Computed values

| compound | symmetry | case | method | result | expt. |
|---|---|---|---|---|---|
| SrCaTi2O6 | I-42m | - | PBEsol | unit-cell edge length a 5.405 Å; lattice parameter c 7.805 Å; mass density 4.652 g/cm^3; average distance from each atom to its closest neighbor 2.057 Å; smallest interatomic separation 1.948 Å | - |
| CoCuAl4 | I422 | - | PBEsol | unit-cell edge length a 5.879 Å; lattice parameter c 4.839 Å; mass density 4.575 g/cm^3; average distance from each atom to its closest neighbor 2.473 Å; mean Co–neighbor distance (10 nearest neighbors) 2.483 Å | - |
| FeMg3S8 | R-3 | N substituting for S (next to 1 S), 12.5% N | PBEsol | unit-cell edge length a 8.033 Å; lattice parameter c 10.15 Å; mean dopant–nearest-neighbour distance 1.694 Å; relative change in mean atomic volume -6.558 % | - |
| TlBiTe2 | R-3m | Ca substituting for Tl, 1 in 7 | PBE | unit-cell edge length a 4.610 Å; lattice parameter c 23.66 Å; avg. dopant–NN distance (6 neighbors) 3.304 Å; relative change in mean atomic volume -0.977 % | - |
| Pt1 S1 Se1 | No. 156 | Sb_{S} (site 2 of 3), 8.33% Sb | r2SCAN+D3(BJ) | unit-cell edge length a 3.665 Å; lattice parameter c 15.13 Å; avg. dopant–NN distance (3 neighbors) 2.633 Å; relative change in mean atomic volume -1.344 % | - |
| ZrSnS3Se | P3m1 | - | r2SCAN+D3(BJ) | unit-cell edge length a 3.703 Å; lattice parameter c 11.93 Å | - |
| Ge3 N8 Si3 | No. 6 | C_{N} (site 5 of 8), 6.25% C | PBE | unit-cell edge length a 7.909 Å; unit-cell parameter b 3.033 Å; lattice parameter c 7.903 Å; avg. dopant–NN distance (3 neighbors) 1.840 Å; relative change in mean atomic volume 1.361 % | - |
| Ni2O3 | R-3c | - | PBE | unit-cell edge length a 4.884 Å; lattice parameter c 13.28 Å; mass density 6.007 g/cm^3; average distance from each atom to its closest neighbor 1.930 Å; smallest interatomic separation 1.930 Å | Ni2O3 (phase not stated): density 4.83 g/cm³ |